At the hybrid DFT (HSE06) level, AgCuGa2Te2Se2 (C2) shows a mass density of 5.698 g cm⁻³, a nearest-neighbor distance averaged over all atoms of 2.521 Å, a cell parameter a of 8.493 Å, a b-axis lattice constant of 11.62 Å, a c-axis lattice parameter of 5.972 Å and a cell angle beta (conventional cell) of 134.3 deg.
At the hybrid DFT (HSE06) level, triclinic Be4Sn4P4BiSb3 (P1, #1) shows a mass density of 5.304 g cm⁻³, a nearest-neighbor distance averaged over all atoms of 2.347 Å, a cell parameter a of 7.014 Å, a b-axis lattice constant of 7.021 Å, a c-axis lattice parameter of 8.139 Å and a mean nearest-neighbour (NN) distance of bismuth for a coordination number of 2 of 2.528 Å.
According to r²SCAN+D3(BJ), ZrSn3S8 (Cm) has a mass density of 4.224 g cm⁻³, a nearest-neighbor distance averaged over all atoms of 2.561 Å, a cell parameter a of 24.54 Å, a b-axis lattice constant of 3.656 Å, a c-axis lattice parameter of 6.371 Å and a cell angle beta (conventional cell) of 104.5 deg.
According to DFT (PBEsol), cubic ZnCu3S4 (P-43m, #215) has a mass density of 4.570 g cm⁻³, a nearest-neighbor distance averaged over all atoms of 2.238 Å, a cell parameter a of 5.188 Å, a mean nearest-neighbour (NN) distance of zinc for a coordination number of 4 of 2.298 Å and a mean nearest-neighbour (NN) distance of copper for a coordination number of 4 of 2.230 Å.
At the DFT (r2SCAN) level, orthorhombic Al8N2P4SbAs (Amm2, #38) shows a mass density of 3.167 g cm⁻³, a nearest-neighbor distance averaged over all atoms of 2.165 Å, a cell parameter a of 7.645 Å, a b-axis lattice constant of 7.465 Å, a c-axis lattice parameter of 10.37 Å and a mean nearest-neighbour (NN) distance of arsenic for a coordination number of 4 of 2.456 Å.
According to DFT (r2SCAN), tetragonal La8Ag6CuAu (I4/mmm, #139) has a mass density of 7.703 g cm⁻³, a nearest-neighbor distance averaged over all atoms of 3.259 Å, a cell parameter a of 5.356 Å, a c-axis lattice parameter of 30.34 Å, a mean nearest-neighbour (NN) distance of copper for a coordination number of 8 of 3.221 Å and a mean nearest-neighbour (NN) distance of gold for a coordination number of 8 of 3.221 Å.
At the hybrid DFT (HSE06) level, monoclinic Fr8Hg2AsP3 (Pm, #6) shows a mass density of 5.751 g cm⁻³, a nearest-neighbor distance averaged over all atoms of 3.145 Å, a cell parameter a of 10.33 Å, a b-axis lattice constant of 6.376 Å, a c-axis lattice parameter of 11.04 Å and a cell angle beta (conventional cell) of 110.9 deg.
At the hybrid DFT (HSE06) level, monoclinic Li3Lu3Se5S (Cm, #8) shows a mass density of 6.187 g cm⁻³, a nearest-neighbor distance averaged over all atoms of 2.744 Å, a cell parameter a of 6.858 Å, a b-axis lattice constant of 11.88 Å, a c-axis lattice parameter of 6.805 Å and a cell angle beta (conventional cell) of 109.6 deg.
At the rev-vdW-DF2 level, rhombohedral Cu2RuBr6 (R-3, #148) shows a mass density of 5.517 g cm⁻³, a nearest-neighbor distance averaged over all atoms of 2.529 Å, a cell parameter a of 6.482 Å, a c-axis lattice parameter of 17.56 Å and a mean nearest-neighbour (NN) distance of copper for a coordination number of 6 of 2.616 Å.
At the hybrid DFT (HSE06) level, HfZr3N4O2 (Amm2) shows a mass density of 5.128 g cm⁻³, a nearest-neighbor distance averaged over all atoms of 2.023 Å, a cell parameter a of 5.645 Å, a b-axis lattice constant of 5.645 Å, a c-axis lattice parameter of 10.98 Å and a mean nearest-neighbour (NN) distance of zirconium for a coordination number of 5 of 2.113 Å.
According to DFT (r2SCAN), Sc4AlAs3Se3 (Pmm2) has a mass density of 3.532 g cm⁻³, a nearest-neighbor distance averaged over all atoms of 2.519 Å, a cell parameter a of 4.172 Å, a b-axis lattice constant of 12.48 Å, a c-axis lattice parameter of 6.036 Å and a mean nearest-neighbour (NN) distance of aluminum for a coordination number of 4 of 2.490 Å.
According to DFT (r2SCAN), orthorhombic W2Co3 (Fdd2, #43) has a mass density of 14.68 g cm⁻³, a nearest-neighbor distance averaged over all atoms of 2.369 Å, a cell parameter a of 8.168 Å, a b-axis lattice constant of 11.76 Å, a c-axis lattice parameter of 5.129 Å and a mean nearest-neighbour (NN) distance of tungsten for a coordination number of 8 of 2.553 Å.